Calculated properties

crystal; space group; case; method; d(In–P) of the most stretched bond at shear strain γ = 38.5% [Å]; d(In–P) of the most stretched bond at shear strain γ = 42% [Å]
InP (indium phosphide); F-43m; ordered alloy with silicon at a site fraction x = 1/8 on the phosphorus sublattice, cell formula In8P7Si, SG F-43m, charge 0, shear plane (111), shear direction [11-2], other σij = 0; r²SCAN; 2.661; 2.680